{"formula": "Bi2Si3O9", "sg": "P63/m", "case": "at 8 GPa", "xc": "DFT-r2SCAN", "hole effective mass (harmonic mean over directions) [m0]": 1.293}
{"formula": "Ti2MoRuN4", "sg": "#187", "xc": "RPA@r²SCAN", "ΔHf [eV/atom]": -0.7}
{"formula": "As2S2Se", "sg": "R3m", "case": "-0.5% biaxial strain in the (0001) plane", "xc": "rev-vdW-DF2", "cell volume per atom [Å^3/atom]": 21}
{"formula": "RhFe3", "sg": "#59", "xc": "DFT-PBEsol", "remark": "doubtful", "cell volume per atom [Å^3/atom]": 11}
{"formula": "PtPdSi", "sg": "F-43m", "xc": "WC", "remark": "doubtful: the run may have ended in a false, metastable or unconverged electronic or spin state", "mean density of states in a window of roughly ±0.2 eV centred on EF [states/eV per atom]": 1.155, "mean Fermi velocity ⟨vF⟩ [10⁵ m/s]": 3.458}
{"formula": "SrMg2Ag4", "sg": "#139", "xc": "DFT-r2SCAN", "cell volume per atom [Å^3/atom]": 21}
{"formula": "Ge2STe", "sg": "R3m", "case": "+1.5% biaxial strain in the (0001) plane", "xc": "MACE-MPA-0 (machine-learned potential)", "remark": "without LO-TO splitting", "top zone-centre optical mode [cm-1]": 195}
{"formula": "CuGeSiP3", "sg": "#8", "xc": "OFR2", "calculated band gap Eg [eV]": 0.0}